Computed values

AMSET without the carriers' screening of phonons (r²SCAN's bands fitted to HSE06's, with spin-orbit coupling) gives orthorhombic AgGaTeSe in I212121 a thermoelectric power from AMSET for 10¹⁹ electrons/cm³ at 600 K of -140 μV/K, a Fröhlich scattering rate for electrons in the pristine material at 600 K of 40.9 per ps, a polar optical phonon (POP) fraction of intrinsic electron scattering at 600 K of 92 % and an electrical conductivity σ calculated with AMSET for 10¹⁹ cm⁻³ electron doping at 600 K of 314 S/cm.

DFT (r2SCAN) gives triclinic Er2CuGe4O12 in P-1 a density of 5.93 g cm⁻³ and an energy relative to competing phases of 29 meV per atom.

r²SCAN+rVV10 predicts that trigonal Bi4As2S3 in P-3m1 has a bulk modulus K of 44 GPa.

phonons alone in r²SCAN, at 300 K predicts that orthorhombic HoPt2Si in Pnma has an electron λ_mfp (300 K, r2SCAN) of 4.3 nm.

linear response in r²SCAN gives rhombohedral Sr2CuGa in R3m an electron-phonon coupling parameter λel-ph of 0.35.

r²SCAN, harmonic gives Ba5In2Sb6 in Pbam a r²SCAN maximum phonon frequency ω_max of 170 cm^-1, a r2SCAN frequency of the softest cell-doubling mode (imaginary shown as negative) of 20 cm^-1, an upper edge divided by lower edge of the lowest-frequency gap in the r2SCAN phonon spectrum (set to 1 without a gap) of 1, a one-dimensional root-mean-square displacement of antimony at 0 K from r2SCAN of 0.042 Å, an average vibrational frequency of Sb (r2SCAN) of 95 cm^-1 and a r²SCAN average force constant of antimony of 73 N/m.

DFT (r2SCAN) gives β′-TaRu a bulk modulus K of 270 GPa.

DFT (r2SCAN) gives monoclinic ScInTe3 in C2/m a shear modulus G of 17 GPa and a Young modulus of 45 GPa.

DFT (r2SCAN) predicts that rhombohedral LiLa3Ir8 in R3m (remark: the magnetic order is undecided) has a maximum local moment m_max of 0.11 μB, a μ0M of 0.03 T, an abs((N_↑ − N_↓)/(N_↑ + N_↓)) at EF of 21 % and an energy gain of the FM state over the most stable alternative spin configuration of 1 meV per magnetic atom.

r²SCAN+U gives orthorhombic Mn2TiO4 in Pnma a mean free path at which the normalized cumulative κph reaches 0.5 at room temperature in r²SCAN+U BTE calculations of 9.5 nm, a r2SCAN+U BTE 4ph share of heat-carrying phonon scattering at room temperature of 16.9 % and a r2SCAN+U lattice thermal conductivity at room temperature for a grain size of 50 nm, normalized to the bulk value of 81.8 %.

DFT (r2SCAN) predicts that orthorhombic Cu2TiO3 in Cmc21 has a largest eigenvalue of κ_lat (r2SCAN, phonon BTE, T = 300 K) of 2.31 W m-1 K-1.

Experimentally, MgB2 (P6/mmm) has a bulk modulus of 147.2 GPa. DFT (r2SCAN) predicts that AlB2-type MgB2 in P6/mmm has a bulk modulus K of 153 GPa.

the Bethe-Salpeter equation for an X-ray absorption spectrum (on r²SCAN's bands) predicts that CSe2 in Cmce has a BSE absorption cross-section at the first C K-edge peak of 12 Mb.

DFT (r2SCAN) predicts that tetragonal CoNiSi4 in P4/mmm has a density of 5.03 g cm⁻³, an energy relative to competing phases of -27 meV per atom, a cohesive energy Ec of 5.10 eV/atom and a density of states at the Fermi level of 0.17 per eV per atom.

Kwant, on bands from HSE06 with spin-orbit coupling gives rorisite (CaClF) in P4/nmm (remark: or less) a tunneling current density at 0.3 V reverse bias of -6 log₁₀ of A/cm².

r²SCAN, Reuss's bound at 300 K predicts that monoclinic ordered MgSiAs1.5P0.5 in C2 has a Reuss bulk modulus KR at room temperature (r2SCAN) of 66.4 GPa.